First-principles data

## BaLaAs2S6 [P21/c]
r2SCAN+rVV10 shifted to the HSE06 gap results
refractive index for 589 nm light polarised parallel to the b-axis: 2.71
refractive index n at 29° from [100] (λ = 589 nm): 2.72
refractive index (589 nm, 33° from c): 2.93

## triclinic HgPSe2S [P-1]
r2SCAN+rVV10 shifted to the HSE06 gap results
refractive index (589 nm, 15° from c): 2.66
index of refraction at 589 nm along a principal axis tilted 26° from b: 2.92
refractive index n at 20° from [100] (λ = 589 nm): 3.19

## rhombohedral Pd3Na4O8 [R-3m]
r2SCAN shifted to the HSE06 gap results
ordinary refractive index at 589 nm: 2.56
real part of the refractive index for E ∥ c at 589 nm: 2.24

## monoclinic Cu4Li3KF12 [C2/m]
r2SCAN shifted to the HSE06 gap results
refractive index n at 62° from [100] (λ = 589 nm): 1.53
refractive index for 589 nm light polarised parallel to the b-axis: 1.58
refractive index (589 nm, 18° from c): 1.60

## NdTiO3 [Pnma]
r2SCAN+U shifted to the HSE06 gap results
refractive index for 589 nm light polarised parallel to the a-axis: 2.55
refractive index for 589 nm light polarised parallel to the b-axis: 2.37
real part of the refractive index for E ∥ c at 589 nm: 2.53

## lomonosovite (Na5Ti2Si2O13P)
r2SCAN shifted to the HSE06 gap results
index of refraction at 589 nm along a principal axis tilted 41° from b: 1.74
refractive index n at 20° from [100] (λ = 589 nm): 1.78
index of refraction at 589 nm along a principal axis tilted 49° from b: 1.81

## tetragonal CdMgSi2P4 [I-4]
r2SCAN shifted to the HSE06 gap results
ordinary refractive index at 589 nm: 3.20
real part of the refractive index for E ∥ c at 589 nm: 3.19

## C14H10ClNO2 [Cc]
r2SCAN+rVV10 shifted to the HSE06 gap results
RI at 589 nm (close to the ab-plane normal): 1.66
refractive index for 589 nm light polarised parallel to the b-axis: 1.86
refractive index n at 5° from [100] (λ = 589 nm): 1.94

## orthorhombic SnMgBaS4 [Fdd2]
r2SCAN+rVV10 shifted to the HSE06 gap results
refractive index for 589 nm light polarised parallel to the a-axis: 2.24
refractive index for 589 nm light polarised parallel to the b-axis: 2.20
real part of the refractive index for E ∥ c at 589 nm: 2.31

## rhombohedral MoYF6 [R-3]
r2SCAN+U shifted to the HSE06 gap results
ordinary refractive index at 589 nm: 1.50
real part of the refractive index for E ∥ c at 589 nm: 1.51

## AgCm2Cl8 [C2/m]
r2SCAN+rVV10 shifted to the HSE06 gap results
refractive index for 589 nm light polarised parallel to the b-axis: 2.31
refractive index n for 589 nm light polarised nearly normal to the b–c plane: 1.93
refractive index (589 nm, 8° from c): 2.60

## Li3Ra2TaN4 [C2/c]
r2SCAN shifted to the HSE06 gap results
refractive index (589 nm, 48° from c): 2.42
refractive index n at 20° from [100] (λ = 589 nm): 2.43
refractive index for 589 nm light polarised parallel to the b-axis: 2.48

## orthorhombic CuYSrSe3 [Pnma]
r2SCAN shifted to the HSE06 gap results
refractive index for 589 nm light polarised parallel to the a-axis: 2.77
refractive index for 589 nm light polarised parallel to the b-axis: 2.78
real part of the refractive index for E ∥ c at 589 nm: 2.69

## monoclinic BiTbBr6 [C2]
r2SCAN+rVV10 shifted to the HSE06 gap results
refractive index n for 589 nm light polarised normal to (001): 2.12
refractive index for 589 nm light polarised parallel to the a-axis: 2.18
refractive index for 589 nm light polarised parallel to the b-axis: 2.19

## RbSb2(C2O4)F5 [P212121]
r2SCAN shifted to the HSE06 gap results
refractive index for 589 nm light polarised parallel to the a-axis: 1.62
refractive index for 589 nm light polarised parallel to the b-axis: 1.65
real part of the refractive index for E ∥ c at 589 nm: 1.75

## rhombohedral MgZrS3O12 [R3c]
r2SCAN shifted to the HSE06 gap results
ordinary refractive index at 589 nm: 1.61
real part of the refractive index for E ∥ c at 589 nm: 1.60